Calculated properties

When a (010)-oriented surface of silver metagermanate (Ag2GeO3) [No. 19] (terminated by Ag over O and AgGe) is calculated with r2SCAN meta-GGA, the half the trace of the surface stress tensor (tensile positive) is -0.2 N/m.

When a (0001)-oriented surface of Ti4CrC5 [No. 166] (terminated by half a layer of Cr over C) is calculated with r2SCAN meta-GGA, the γ_surf is 3.14 J/m2.

When a Mg-on-Cu substitution (Mg(Cu)) in Cu2SiTe3 [No. 9] (site 4a at 0 0.09 0) is calculated with HSE06 hybrid DFT, the transition level ε(+1/0) measured from the VBM is 0.84 eV and the transition level ε(+1/0) measured down from the CBM is 0.03 eV.

We ran r²SCAN with HSE06 band edges on a Be-on-B substitution (Be(B)) in Sr2BN2F [No. 62] (in the growth that favours it most) and found that its formation energy in the 0 charge state with the Fermi level at the valence band maximum is 2.04 eV and its formation energy in the -1 charge state with the Fermi level at the valence band maximum is 3.06 eV.

When a Sr-on-Ga substitution (Sr(Ga)) in hexagonal gallium(III) nitride is calculated with HSE06 hybrid DFT, the luminescence band width at room temperature for capture of an electron by the defect with charge 0 is 0.50 eV.

When Zr on Al's site next to Zr on Al's site in wurtzite AlN [P63mc] is calculated with PBE0, the transition level ε(+2/+1) measured from the VBM is 3.84 eV, the transition level ε(+1/0) measured from the VBM is 4.44 eV, the transition level ε(0/−1) measured from the VBM is 5.17 eV and the transition level ε(−1/−2) measured from the VBM is 5.88 eV.

We ran r²SCAN with HSE06 band edges on a Cl-on-O substitution (Cl(O)) in strontium tellurate (SrTeO4) [No. 60] (site 8d at 0.21 0.33 0.13) (remark: further charges may be stable) and found that its transition level ε(+1/−1) measured from the VBM is 2.81 eV and its transition level ε(+1/−1) measured down from the CBM is 1.51 eV.

When the Cd vacancy (V(Cd)) in Cd3BeTe4 [No. 121] (site 2a at 0 0 0, in the growth that favours it most) is calculated with r²SCAN+rVV10 with HSE06 band edges, the formation energy in the +2 charge state with the Fermi level at the valence band maximum is 1.53 eV, the formation energy in the -1 charge state with the Fermi level at the valence band maximum is 2.08 eV and the formation energy in the -2 charge state with the Fermi level at the valence band maximum is 2.74 eV.